{"formula": "the reaction Si2Cl6* → SiCl2SiCl3* + Cl* on Si-terminated Mo3Si(110) precovered with 8.9 Si per nm²", "case": "1.35 nm² cell", "xc": "RPBE//rev-vdW-DF2", "remark": "the saddle is mainly another motion than the bond's breaking", "energy of the transition state relative to the gas-phase reactant [eV]": 1.23}
{"formula": "Ir(CH2CHCH2)3* dissociation to Ir(CH2CHCH2)2(CH2CCH2)* + H* on CH2CHCH2/Ir(111) with 3.1 CH2CHCH2 species/nm²", "case": "in-plane cell area 1.61 nm²", "xc": "r²SCAN+rVV10//rev-vdW-DF2", "remark": "the same calculation in rev-vdW-DF2 missed its lab check on clean surfaces' barriers; any barrier to entering the layer is left out", "energy of the transition state relative to the gas-phase reactant [eV]": -0.56}
{"formula": "reaction Rh(acac)(cod)* → Rh(acac)* + cod* on Rh(111) precovered with 11.4 Al per nm²", "case": "1.57 nm² cell, acac: acetylacetonate, cod: 1,5-cyclooctadiene", "xc": "rev-vdW-DF2", "remark": "this method missed its lab check on clean surfaces' barriers; the layer has a lower arrangement that the search missed; the barrier may be far too high, as the path may not begin at the reactant's lowest pose; the saddle has no imaginary mode on a rigid slab; the surface itself rearranges; the search may have missed a lower arrangement of the layer", "energy of the transition state relative to the gas-phase reactant [eV]": -2.91}
{"formula": "dissociation of adsorbed O2 into 2 O adatoms on Ru(0001) with CO preadsorbed at 9.8 nm⁻²", "case": "in-plane cell area 1.02 nm²", "xc": "rev-vdW-DF2", "remark": "this method missed its lab check on clean surfaces' barriers; any barrier to entering the layer is left out", "energy of the transition state relative to the gas-phase reactant [eV]": -1.76}
{"formula": "decomposition of adsorbed HCOOH to adsorbed HCO and adsorbed OH on Mo(110) with 5.3 preadsorbed I atoms per nm²", "case": "in-plane cell area 1.12 nm²", "xc": "r²SCAN+rVV10//rev-vdW-DF2", "remark": "the same calculation in rev-vdW-DF2 missed its lab check on clean surfaces' barriers; the layer rearranges into a higher form than its reference, and a lower one may exist; any barrier to entering the layer is left out", "energy of the transition state relative to the gas-phase reactant [eV]": -0.78}
{"formula": "Si2Cl6(ads) → 2 SiCl3(ads) on CoSi2(110) with Co/Si termination", "xc": "RPBE//rev-vdW-DF2", "remark": "DFT didn't follow the whole path", "energy of the transition state relative to the gas-phase reactant [eV]": 1.28}
{"formula": "AlCl2F* → AlCl2* + F* on Al/Ir-terminated IrAl(110) with 11.7 F/nm² preadsorbed", "case": "in-plane cell area 1.02 nm²", "xc": "optB88-vdW//rev-vdW-DF2", "remark": "the same calculation in rev-vdW-DF2 missed its lab check on clean surfaces' barriers; the layer has a lower arrangement that the search missed; the surface itself rearranges; the layer rearranges into a higher form than its reference, and a lower one may exist; may include a further rebuilding of the surface; any barrier to entering the layer is left out; only an estimate, as no saddle converged", "energy of the transition state relative to the gas-phase reactant [eV]": -0.17}
{"formula": "reaction Ni(Me-amd)2* → Ni(CH3NC(CH3)NCH2)(Me-amd)* + H* on Ni/Si-terminated NiSi(111) precovered with 3.9 I per nm²", "case": "1.54 nm² cell, Me-amd: N,N'-dimethylacetamidinate", "xc": "optB88-vdW//rev-vdW-DF2", "remark": "the same calculation in rev-vdW-DF2 missed its lab check on clean surfaces' barriers; the barrier may be far too high, as the path may not begin at the reactant's lowest pose; the layer rearranges into a higher form than its reference, and a lower one may exist", "energy of the transition state relative to the gas-phase reactant [eV]": -2.39, "energy of the transition state less that on the clean surface, both relative to the gas [eV]": 1.15}
{"formula": "NiCl2* → NiCl* + Cl* on the Ni-terminated δ-Ni2Si(100) surface (b < a < c setting) with 9.6 O/nm² preadsorbed", "case": "in-plane cell area 1.05 nm²", "xc": "r²SCAN+rVV10//rev-vdW-DF2", "remark": "the same calculation in rev-vdW-DF2 missed its lab check on clean surfaces' barriers; the layer has a lower arrangement that the search missed; the barrier may be too high, as the path starts above the reactants' lowest state; the surface itself rearranges; the layer rearranges into a higher form than its reference, and a lower one may exist; may include a further rebuilding of the surface; the saddle is mainly another motion than the bond's breaking", "energy of the transition state relative to the gas-phase reactant [eV]": -3.14, "energy of the transition state less that on the clean surface, both relative to the gas [eV]": 0.33}
{"formula": "SiH3N(CH3)2(ads) → N(CH3)2(ads) + SiH3(ads) on the Si-terminated (10-12) surface of TaSi2 at a CH3 precoverage of 7.9 nm⁻²", "case": "in-plane cell area 1.53 nm²", "xc": "r²SCAN+rVV10//rev-vdW-DF2", "remark": "the same calculation in rev-vdW-DF2 missed its lab check on clean surfaces' barriers; the layer has a lower arrangement that the search missed; the saddle has no imaginary mode on a rigid slab; the surface itself rearranges; the layer rearranges into a higher form than its reference, and a lower one may exist", "energy of the transition state relative to the gas-phase reactant [eV]": 0.99}
{"formula": "reaction Nb(CH3)3Cl2* → Nb(CH3)2Cl2* + CH3* on Si-terminated NbSi2(10-12) precovered with 6.5 CH3 per nm²", "case": "in-plane cell area 1.53 nm²", "xc": "r²SCAN+rVV10//rev-vdW-DF2", "remark": "the same calculation in rev-vdW-DF2 missed its lab check on clean surfaces' barriers; the barrier may be far too high, as the path may not begin at the reactant's lowest pose; the saddle has no imaginary mode on a rigid slab; the surface itself rearranges; the layer rearranges into a higher form than its reference, and a lower one may exist; may include a further rebuilding of the surface", "energy of the transition state relative to the gas-phase reactant [eV]": 1.05}
{"formula": "SiCl4* → SiCl3* + Cl*, Co/Si-terminated CoSi(100), 1.3 iPr-amd nm⁻² precoverage", "case": "1.56 nm² cell, iPr-amd: N,N'-diisopropylacetamidinate", "xc": "r²SCAN+rVV10//rev-vdW-DF2", "remark": "the same calculation in rev-vdW-DF2 missed its lab check on clean surfaces' barriers; any barrier to entering the layer is left out; DFT didn't follow the whole path; the slab's lower magnetic state isn't used", "energy of the transition state relative to the gas-phase reactant [eV]": -0.03}
{"formula": "reaction SiCl4* → SiCl3* + Cl* on Si-terminated PtSi(011) (axes b < a < c) precovered with 5.7 Cl per nm²", "case": "in-plane cell area 1.58 nm²", "xc": "rev-vdW-DF2", "remark": "this method missed its lab check on clean surfaces' barriers; the barrier may be too high, as the path starts above the reactants' lowest state; the saddle has no imaginary mode on a rigid slab; the layer rearranges into a higher form than its reference, and a lower one may exist", "energy of the transition state relative to the gas-phase reactant [eV]": 1.83, "energy of the transition state less that on the clean surface, both relative to the gas [eV]": 1.69}
{"formula": "reaction Ni(iPr-amd)2* → Ni(iPr-amd)* + iPr-amd* on Al/Ni-terminated NiAl(110) precovered with 2.4 CH3 per nm²", "case": "1.64 nm² cell, iPr-amd: N,N'-diisopropylacetamidinate", "xc": "rev-vdW-DF2", "remark": "this method missed its lab check on clean surfaces' barriers; any barrier to entering the layer is left out; only an estimate, as no saddle converged", "energy of the transition state relative to the gas-phase reactant [eV]": -1.80}
{"formula": "reaction Mo((CH3)3CN)2(N(CH3)2)2* → Mo((CH3)3CN)2(N(CH3)2)* + N(CH3)2* on Si-terminated tetragonal MoSi2(112) precovered with 1.8 (CH3)3CN per nm²", "case": "in-plane cell area 1.65 nm²", "xc": "rev-vdW-DF2", "remark": "this method missed its lab check on clean surfaces' barriers; the barrier may be far too high, as the path may not begin at the reactant's lowest pose; the surface itself rearranges; the layer rearranges into a higher form than its reference, and a lower one may exist", "energy of the transition state relative to the gas-phase reactant [eV]": -0.54}
{"formula": "dissociation of adsorbed SiCl3F into adsorbed SiCl3 and F on Si/Ti-terminated C54 TiSi2(131) (a < b < c setting)", "xc": "RPBE//rev-vdW-DF2", "remark": "the path may rise further; only an estimate, as no saddle converged; further bonds break past the saddle", "energy of the transition state relative to the gas-phase reactant [eV]": 0.26}
{"formula": "I transfer to the surface (AlI3* → AlI2* + I*) on the Al-terminated Al3Ta(110) slab with a preadsorbed Cl layer of 8.6 atoms nm⁻²", "case": "in-plane cell area 1.4 nm²", "xc": "RPBE//rev-vdW-DF2", "remark": "the layer has a lower arrangement that the search missed; the surface itself rearranges; counts from the reactant's rearranged layer; may include a further rebuilding of the surface", "energy of the transition state relative to the gas-phase reactant [eV]": 1.56}
{"formula": "the reaction HCl* → Cl* + H* on Al-terminated Al3Ti(110) precovered with 11.4 Cl per nm²", "case": "1.4 nm² cell", "xc": "rev-vdW-DF2", "remark": "this method missed its lab check on clean surfaces' barriers; the layer has a lower arrangement that the search missed; the surface itself rearranges; counts from the reactant's rearranged layer; the top may be too high, as its layer is in a higher form than the reactant's; may include a further rebuilding of the surface", "energy of the transition state relative to the gas-phase reactant [eV]": 0.24, "energy of the transition state less that on the clean surface, both relative to the gas [eV]": 0.33}
{"formula": "reaction Ru(tmm)(CO)3* → Ru(CH2C(CH)CH2)(CO)3* + H* on Al-terminated RuAl(100) precovered with 22.3 Ru per nm²", "case": "1.61 nm² cell, tmm: trimethylenemethane", "xc": "r²SCAN+rVV10//rev-vdW-DF2", "remark": "the same calculation in rev-vdW-DF2 missed its lab check on clean surfaces' barriers; the program warned about an electronic state; the search may have missed a lower arrangement of the layer", "energy of the transition state relative to the gas-phase reactant [eV]": -5.16}
{"formula": "reaction SiH3Cl* → SiH3* + Cl* on Ru/Si-terminated CsCl-type RuSi(110) precovered with 12.3 F per nm²", "case": "in-plane cell area 0.97 nm²", "xc": "r²SCAN+rVV10//rev-vdW-DF2", "remark": "the same calculation in rev-vdW-DF2 missed its lab check on clean surfaces' barriers; the layer has a lower arrangement that the search missed; the barrier may be far too high, as the path may not begin at the reactant's lowest pose; the surface itself rearranges; counts from the reactant's rearranged layer; the top may be too high, as its layer is in a higher form than the reactant's; may include a further rebuilding of the surface; only an estimate, as no saddle converged", "energy of the transition state relative to the gas-phase reactant [eV]": 1.01}
{"formula": "the reaction SiHCl3* → SiHCl2* + Cl* on Si-terminated ZrSi2(021) (axes c < a < b)", "xc": "RPBE//rev-vdW-DF2", "remark": "the saddle is mainly another motion than the bond's breaking", "energy of the transition state relative to the gas-phase reactant [eV]": 0.84}
{"formula": "reaction Al(CH3)3* → Al(CH3)2* + CH3* on Al-terminated γ-TiAl(110) precovered with 6.6 I per nm²", "case": "in-plane cell area 1.37 nm²", "xc": "rev-vdW-DF2", "remark": "this method missed its lab check on clean surfaces' barriers; the saddle has no imaginary mode on a rigid slab; the surface itself rearranges; the layer rearranges into a higher form than its reference, and a lower one may exist; may include a further rebuilding of the surface; getting through the layer probably has a higher barrier", "energy of the transition state relative to the gas-phase reactant [eV]": 1.17}
{"formula": "reaction Al(CH3)2(Cp)* → Al(CH3)2* + (Cp)* on Al-terminated Ni2Al3(10-11)", "xc": "rev-vdW-DF2", "remark": "this method missed its lab check", "energy of the transition state relative to the gas-phase reactant [eV]": -1.78}
{"formula": "AlH(CH3)2* dissociation to AlH(CH3)* + CH3* on Sc-precovered Al3Sc(111) (Al/Sc termination, 10.3 Sc adatoms nm⁻²)", "case": "in-plane cell area 1.16 nm²", "xc": "r²SCAN+rVV10//rev-vdW-DF2", "remark": "the same calculation in rev-vdW-DF2 missed its lab check on clean surfaces' barriers; the program warned about an electronic state; further bonds break past the saddle", "energy of the transition state relative to the gas-phase reactant [eV]": -2.63}